Simulation summary

crystal, case, theory, remark, result
the reaction Ir(CH2CHCH2)(CO)3* → Ir(CH2CHCH2)(CO)2* + CO* on Ir(111) precovered with 5.6 CO per nm², 1.61 nm² cell, harmonic transition-state theory on RPBE//rev-vdW-DF2, "a bond is so stretched that an adsorbate may be little more than its pieces; a ligand is bound by another atom than usual; an adsorbed state may be short-lived; the barrier may be far too high, as the path may not begin at the reactant's lowest pose; may be too fast, as any rise to the separated fragments isn't counted", log10 of the forward rate constant in s⁻¹ at 200 °C 1.8; log10 of the forward rate constant in s⁻¹ at 300 °C 3.7; log10 of the forward rate constant in s⁻¹ at 400 °C 5.1
the reaction CH3CH2OH* → CH2CH2OH* + H* on Ru(0001) precovered with 1.3 dmpd per nm², "1.59 nm² cell, dmpd: 2,4-dimethylpentadienyl", harmonic transition-state theory on RPBE//rev-vdW-DF2, "the reactant is unbound in this method, so this means little", log10 of the forward rate constant in s⁻¹ at 200 °C 3.1; log10 of the forward rate constant in s⁻¹ at 300 °C 4.7; log10 of the forward rate constant in s⁻¹ at 400 °C 5.8
"N(CH₃)₂ ligand loss, Mo((CH₃)₃CN)2(N(CH₃)₂)2(ads) → Mo((CH₃)₃CN)2(N(CH₃)₂)(ads) + N(CH₃)₂(ads), on Mo(321) with 5.4 Al atoms/nm² preadsorbed", cell cross-section 1.67 nm^2, harmonic transition-state theory on optB88-vdW//rev-vdW-DF2, "the same calculation in rev-vdW-DF2 missed its lab check on clean surfaces' barriers; may be too fast, as any rise to the separated fragments isn't counted", log10 of the forward rate constant in s⁻¹ at 200 °C 12.6; log10 of the forward rate constant in s⁻¹ at 300 °C 12.8; log10 of the forward rate constant in s⁻¹ at 400 °C 12.9; log10 of the reaction probability per incident gas molecule at 300 °C 0.0
reaction Rh(C2H4)2(acac)* → Rh(C2H4)(acac)* + C2H4* on Rh(211) precovered with 4.5 Si per nm², "1.78 nm² cell, acac: acetylacetonate", harmonic transition-state theory on r2SCAN+rVV10//rev-vdW-DF2, "the same calculation in rev-vdW-DF2 missed its lab check on clean surfaces' barriers; the slab's lower magnetic state isn't used; may be too fast, as any rise to the separated fragments isn't counted", log10 of the forward rate constant in s⁻¹ at 200 °C 5.0; log10 of the forward rate constant in s⁻¹ at 300 °C 6.5; log10 of the forward rate constant in s⁻¹ at 400 °C 7.5; log10 of the reaction probability per incident gas molecule at 300 °C 0.0
the reaction CH3CHCHC* → CH3CCHC* + H* on Co/Si-terminated CoSi2(110), -, harmonic transition-state theory on optB88-vdW//rev-vdW-DF2, the same calculation in rev-vdW-DF2 missed its lab check on barriers, "log10 of the forward rate constant in s⁻¹ at 200 °C 8.9; log10 of the forward rate constant in s⁻¹ at 300 °C 9.5; log10 of the forward rate constant in s⁻¹ at 400 °C 10.0; log10 of the reverse rate constant in s⁻¹ at 300 °C, per site at unit coverages 9.3"